DFT-LDA gives SnPbTe2 (P-1, No. 2) (ordered P-1 structure) (remark: doubtful: it includes the strain energy of another functional's geometry) a total energy with respect to the C2/m-ordered phase of 0.965 meV atom⁻¹.
r2SCAN+rVV10 predicts that Ni2Pt3Fe (P1, No. 1) (ordered Cm structure) (remark: doubtful: it includes the strain energy of another functional's geometry) has a total energy with respect to the C2/m-ordered phase of -19.32 meV atom⁻¹.